Simulation summary

La,Ce-codoped polar orthorhombic (Pca2_1) HfO2 with La on 6.25% and Ce on 3.12% of the cation sites and compensating vacancies on 1.56% of the O sites, no applied stress, one quasirandom Hf29La2CeO63 supercell, single-domain homogeneous reversal by way of the T phase (P4_2/nmc) by GGA-PBEsol (remark: the same calculation in r2SCAN+rVV10 missed its lab check; the tetragonal structure is distorted; real films switch at far lower fields) => intrinsic coercive field from max. dE/dP along the path, forward switching 21.0 MV/cm, E_c,int from the path's maximum slope, backward direction 8.7 MV/cm
Hf0.5Zr0.5O2:Ti (Pca2₁, Ti on 6.25% of cation sites), no applied stress, one quasirandom Hf15Zr15Ti2O64 supercell, single-domain homogeneous reversal by way of the T phase (P4_2/nmc) by GGA-PBEsol (remark: the same calculation in r2SCAN+rVV10 missed its lab check; real films switch at far lower fields) => intrinsic coercive field from max. dE/dP along the path, forward switching 11.5 MV/cm, E_c,int from the path's maximum slope, backward direction 14.5 MV/cm
ZrO2:Ce (Pca2₁, Ce on 6.25% of cation sites), (111) film with ε_xx = ε_yy = -3% in the film plane, one Zr30Ce2O64 SQS supercell, homogeneous reversal, former spacer layers carrying the polarization afterwards and former polar layers acting as spacers by LDA (remark: the same calculation in r2SCAN+rVV10 missed its lab check; real films switch at far lower fields) => intrinsic coercive field from max. dE/dP along the path, forward switching 10.0 MV/cm, E_c,int from the path's maximum slope, backward direction 10.0 MV/cm
Y,Ti-codoped polar orthorhombic (Pca2_1) Hf0.5Zr0.5O2 with Y on 6.25% and Ti on 3.12% of the cation sites and compensating vacancies on 1.56% of the O sites, zero stress, single Zr15Hf14Y2TiO63 SQS cell, homogeneous polarization switching with polar and spacer layers interchanged by r²SCAN (remark: the same calculation in r2SCAN+rVV10 missed its lab check; real films switch at far lower fields) => intrinsic coercive field from max. dE/dP along the path, forward switching 9.4 MV/cm, E_c,int from the path's maximum slope, backward direction 8.1 MV/cm
polar Pca2₁ phase of HfO2 with 6.25 cat.% Al and compensating vacancies on 1.56% of O sites, Hf30Al2O63 SQS (one configuration), (111) film strained biaxially by -2%, collective polarization reversal, anions crossing the cation planes, Pbcm-mediated by r²SCAN (remark: the same calculation in r2SCAN+rVV10 missed its lab check; the polar phase is strongly distorted; real films switch at far lower fields) => intrinsic coercive field from max. dE/dP along the path, forward switching 20.0 MV/cm, E_c,int from the path's maximum slope, backward direction 15.4 MV/cm
polar orthorhombic (Pca21) ZrO2 with Sc on 6.25% of the cation sites and compensating vacancies on 1.56% of the O sites, (001) film at -3% biaxial strain, one quasi-random Zr30Sc2O63 cell, uniform polarization reversal through the tetragonal structure by r²SCAN (remark: the same calculation in r2SCAN+rVV10 missed its lab check; real films switch at far lower fields) => intrinsic coercive field from max. dE/dP along the path, forward switching 8.7 MV/cm, E_c,int from the path's maximum slope, backward direction 8.2 MV/cm
wurtzite AlN with In on 16.7% of the cation sites, with the dopants filling whole columns along c, stress-free, Al40In8N48 cell, uniform polarization reversal through the layered hexagonal structure by LDA (remark: the same calculation in r2SCAN+rVV10 missed its lab check; real films switch at far lower fields) => intrinsic coercive field from max. dE/dP along the path, forward switching 35.2 MV/cm, E_c,int from the path's maximum slope, backward direction 35.3 MV/cm
polar orthorhombic (Pca21) ZrO2 with Ca on 3.12% of the cation sites, compensating vacancies on 1.56% of the O sites and uncompensated vacancies on 1.56% of the O sites, stress-free, one quasi-random Zr31CaO62 cell, uniform polarization reversal through the tetragonal structure by LDA (remark: the same calculation in r2SCAN+rVV10 missed its lab check; real films switch at far lower fields) => intrinsic coercive field from max. dE/dP along the path, forward switching 9.1 MV/cm, E_c,int from the path's maximum slope, backward direction 7.6 MV/cm
Hf0.5Zr0.5O2:Ti (Pca2₁, Ti on 9.38% of cation sites), zero stress, single Zr15Hf14Ti3O64 SQS, homogeneous polarization switching via Pbcm, O ions crossing the cation planes by r²SCAN (remark: the same calculation in r2SCAN+rVV10 missed its lab check; real films switch at far lower fields) => intrinsic coercive field from max. dE/dP along the path, forward switching 14.4 MV/cm, E_c,int from the path's maximum slope, backward direction 14.4 MV/cm
w-Al0.75Sc0.25N with 12.5% O on the anion sublattice and 4.17% compensating vacancies on the cation sublattice, zero external stress, single Al34Sc12N42O6 SQS cell, concerted ferroelectric switching via layered hexagonal geometry by LDA (remark: the same calculation in r2SCAN+rVV10 missed its lab check; real films switch at far lower fields) => intrinsic coercive field from max. dE/dP along the path, forward switching 14.5 MV/cm, E_c,int from the path's maximum slope, backward direction 11.6 MV/cm
wurtzite GaN with Yb on 25% of the cation sites, stress-free, one quasi-random Ga36Yb12N48 cell, uniform polarization reversal through the layered hexagonal structure by r²SCAN (remark: the same calculation in r2SCAN+rVV10 missed its lab check; real films switch at far lower fields) => intrinsic coercive field from max. dE/dP along the path, forward switching 27.8 MV/cm, E_c,int from the path's maximum slope, backward direction 26.3 MV/cm
polar orthorhombic (Pca21) ZrO2 with Y on 6.25% of the cation sites and compensating vacancies on 1.56% of the O sites, with the dopants filling adjacent cation planes in turn, normal to the polar phase's b axis, stress-free, Zr30Y2O63 cell, uniform polarization reversal with oxygen crossing the cation planes, through Pbcm by r²SCAN+rVV10 (remark: this method missed its lab check; real films switch at far lower fields) => intrinsic coercive field from max. dE/dP along the path, forward switching 14.7 MV/cm, E_c,int from the path's maximum slope, backward direction 14.7 MV/cm
polar orthorhombic (Pca21) ZrO2 with Ti on 6.25% of the cation sites, (111) film at -1% biaxial strain, one quasi-random Zr30Ti2O64 cell, uniform polarization reversal with oxygen crossing the cation planes, through Pbcm by GGA-PBEsol (remark: the same calculation in r2SCAN+rVV10 missed its lab check; real films switch at far lower fields) => intrinsic coercive field from max. dE/dP along the path, forward switching 13.2 MV/cm, E_c,int from the path's maximum slope, backward direction 13.2 MV/cm
Pca2₁ HfO2 with Lu on 3.12% and Ta on 3.12% of the cation sites, zero stress, single Hf30LuTaO64 SQS, homogeneous polarization switching via Pbcm, O ions crossing the cation planes by LDA (remark: the same calculation in r2SCAN+rVV10 missed its lab check; real films switch at far lower fields) => intrinsic coercive field from max. dE/dP along the path, forward switching 20.1 MV/cm, E_c,int from the path's maximum slope, backward direction 21.4 MV/cm
HfO2:Ti (Pca2₁, Ti on 6.25% of cation sites), zero stress, single Hf30Ti2O64 SQS cell, homogeneous polarization switching with polar and spacer layers interchanged by r²SCAN (remark: the same calculation in r2SCAN+rVV10 missed its lab check; real films switch at far lower fields) => intrinsic coercive field from max. dE/dP along the path, forward switching 17.2 MV/cm, E_c,int from the path's maximum slope, backward direction 17.0 MV/cm
polar orthorhombic (Pca21) Hf0.5Zr0.5O2 with Ga on 6.25% of the cation sites and compensating vacancies on 1.56% of the O sites, stress-free, one quasi-random Hf15Zr15Ga2O63 cell, uniform polarization reversal through the tetragonal structure by r²SCAN (remark: the same calculation in r2SCAN+rVV10 missed its lab check; the tetragonal structure is distorted; real films switch at far lower fields) => intrinsic coercive field from max. dE/dP along the path, forward switching 8.1 MV/cm, E_c,int from the path's maximum slope, backward direction 4.7 MV/cm
polar orthorhombic Pca2_1 phase of HfO2 with 12.5% of its cations replaced by Al clustered on neighbouring sites and 3.12% of its O sites vacant for charge compensation, polar–spacer layer exchange pathway, uniform ferroelectric switching in a Hf28Al4O62 supercell at zero stress by r²SCAN (remark: the same calculation in r2SCAN+rVV10 missed its lab check; real films switch at far lower fields) => intrinsic coercive field from max. dE/dP along the path, forward switching 12.2 MV/cm, E_c,int from the path's maximum slope, backward direction 10.8 MV/cm
polar Pca2₁ phase of Hf0.5Zr0.5O2 with 12.5 cat.% Dy and compensating vacancies on 3.12% of O sites, zero stress, single Hf14Zr14Dy4O62 SQS, homogeneous polarization switching via Pbcm, O ions crossing the cation planes by GGA-PBEsol (remark: the same calculation in r2SCAN+rVV10 missed its lab check; real films switch at far lower fields) => intrinsic coercive field from max. dE/dP along the path, forward switching 21.8 MV/cm, E_c,int from the path's maximum slope, backward direction 28.4 MV/cm
w-GaN:Gd with Gd at 8.33% of cation sites, -1% biaxially strained (0001) film, disorder represented by a single Ga44Gd4N48 SQS, concerted polarization flip through the flat-layered hexagonal structure by r²SCAN (remark: the same calculation in r2SCAN+rVV10 missed its lab check; real films switch at far lower fields) => intrinsic coercive field from max. dE/dP along the path, forward switching 44.3 MV/cm, E_c,int from the path's maximum slope, backward direction 43.9 MV/cm
Ta-doped polar orthorhombic (Pca2_1) HfO2 with Ta on 12.5% of the cation sites and compensating vacancies on 3.12% of the cation sites, zero stress, single Hf27Ta4O64 SQS cell, homogeneous polarization switching with polar and spacer layers interchanged by r²SCAN (remark: the same calculation in r2SCAN+rVV10 missed its lab check; real films switch at far lower fields) => intrinsic coercive field from max. dE/dP along the path, forward switching 13.9 MV/cm, E_c,int from the path's maximum slope, backward direction 24.0 MV/cm
polar Pca2₁ phase of Hf0.5Zr0.5O2 with 6.25 cat.% Y and compensating vacancies on 1.56% of O sites, +2% biaxially strained (111) film, disorder represented by a single Hf15Zr15Y2O63 SQS, concerted polarization flip along the tetragonal pathway by GGA-PBEsol (remark: the same calculation in r2SCAN+rVV10 missed its lab check; real films switch at far lower fields) => intrinsic coercive field from max. dE/dP along the path, forward switching 7.0 MV/cm, E_c,int from the path's maximum slope, backward direction 6.6 MV/cm
Gd,Si-codoped polar orthorhombic (Pca2_1) ZrO2 with Gd on 6.25% and Si on 3.12% of the cation sites and compensating vacancies on 1.56% of the O sites, zero stress, single Zr29Gd2SiO63 SQS, homogeneous polarization switching via Pbcm, O ions crossing the cation planes by GGA-PBEsol (remark: the same calculation in r2SCAN+rVV10 missed its lab check; real films switch at far lower fields) => intrinsic coercive field from max. dE/dP along the path, forward switching 18.0 MV/cm, E_c,int from the path's maximum slope, backward direction 17.7 MV/cm
w-GaN:Y with Y at 8.33% of cation sites, -2% biaxially strained (0001) film, disorder represented by a single Ga44Y4N48 SQS, concerted polarization flip through the flat-layered hexagonal structure by LDA (remark: the same calculation in r2SCAN+rVV10 missed its lab check; real films switch at far lower fields) => intrinsic coercive field from max. dE/dP along the path, forward switching 50.7 MV/cm, E_c,int from the path's maximum slope, backward direction 50.7 MV/cm
w-GaN:Sc with Sc at 41.7% of cation sites, 0% biaxially strained (0001) film, disorder represented by a single Ga28Sc20N48 SQS, concerted polarization flip through the flat-layered hexagonal structure by GGA-PBEsol (remark: the same calculation in r2SCAN+rVV10 missed its lab check; real films switch at far lower fields) => intrinsic coercive field from max. dE/dP along the path, forward switching 19.6 MV/cm, E_c,int from the path's maximum slope, backward direction 19.5 MV/cm
polar orthorhombic (Pca21) HfO2, (001) orientation, 0% biaxial strain, uniform P reversal, +P → tetragonal → -P by GGA-PBEsol (remark: the same calculation in r2SCAN+rVV10 missed its lab check; real films switch at far lower fields) => intrinsic coercive field from max. dE/dP along the path, forward switching 17.8 MV/cm, E_c,int from the path's maximum slope, backward direction 17.8 MV/cm
Al,Y-codoped polar orthorhombic (Pca2_1) Hf0.5Zr0.5O2 with Al on 3.12% and Y on 3.12% of the cation sites and compensating vacancies on 1.56% of the O sites, zero stress, single Hf15Zr15AlYO63 SQS cell, homogeneous polarization switching with polar and spacer layers interchanged by GGA-PBEsol (remark: the same calculation in r2SCAN+rVV10 missed its lab check; another path to the same state is lower; real films switch at far lower fields) => intrinsic coercive field from max. dE/dP along the path, forward switching 15.9 MV/cm, E_c,int from the path's maximum slope, backward direction 10.4 MV/cm
polar orthorhombic (Pca21) HfO2 with Ti on 6.25% of the cation sites, (111) film at -3% biaxial strain, one quasi-random Hf30Ti2O64 cell, uniform polarization reversal through the tetragonal structure by r²SCAN (remark: the same calculation in r2SCAN+rVV10 missed its lab check; real films switch at far lower fields) => intrinsic coercive field from max. dE/dP along the path, forward switching 9.4 MV/cm, E_c,int from the path's maximum slope, backward direction 14.3 MV/cm
polar Pca2₁ phase of ZrO2 with 3.12 cat.% Sr and compensating vacancies on 1.56% of O sites, zero stress, single Zr31SrO63 SQS, homogeneous polarization switching via Pbcm, O ions crossing the cation planes by GGA-PBEsol (remark: the same calculation in r2SCAN+rVV10 missed its lab check; real films switch at far lower fields) => intrinsic coercive field from max. dE/dP along the path, forward switching 15.1 MV/cm, E_c,int from the path's maximum slope, backward direction 15.1 MV/cm
polar Pca2₁ phase of ZrO2 with 3.12 cat.% Ba and compensating vacancies on 1.56% of O sites, Zr31BaO63 SQS (one configuration), (001) film strained biaxially by -2%, collective polarization reversal, anions crossing the cation planes, Pbcm-mediated by r²SCAN+rVV10 (remark: this method missed its lab check; real films switch at far lower fields) => intrinsic coercive field from max. dE/dP along the path, forward switching 17.3 MV/cm, E_c,int from the path's maximum slope, backward direction 15.1 MV/cm
wurtzite AlN with Zn on 2.08% of the cation sites and O on 2.08% of the anion sites, stress-free, one quasi-random Al47ZnN47O cell, uniform polarization reversal through the layered hexagonal structure by r²SCAN+rVV10 (remark: this method missed its lab check; real films switch at far lower fields) => intrinsic coercive field from max. dE/dP along the path, forward switching 31.7 MV/cm, E_c,int from the path's maximum slope, backward direction 31.6 MV/cm
polar Pca2₁ phase of ZrO2 with 3.12 cat.% Ca and compensating vacancies on 1.56% of O sites, (001) film with ε_xx = ε_yy = -1% in the film plane, one Zr31CaO63 SQS supercell, homogeneous reversal, former spacer layers carrying the polarization afterwards and former polar layers acting as spacers by r²SCAN+rVV10 (remark: this method missed its lab check; real films switch at far lower fields) => intrinsic coercive field from max. dE/dP along the path, forward switching 8.0 MV/cm, E_c,int from the path's maximum slope, backward direction 7.1 MV/cm
polar Pca2₁ phase of ZrO2 with 6.25 cat.% Al and compensating vacancies on 1.56% of O sites, -2% biaxially strained (001) film, disorder represented by a single Zr30Al2O63 SQS, concerted polarization flip along the tetragonal pathway by GGA-PBEsol (remark: the same calculation in r2SCAN+rVV10 missed its lab check; real films switch at far lower fields) => intrinsic coercive field from max. dE/dP along the path, forward switching 10.7 MV/cm, E_c,int from the path's maximum slope, backward direction 7.3 MV/cm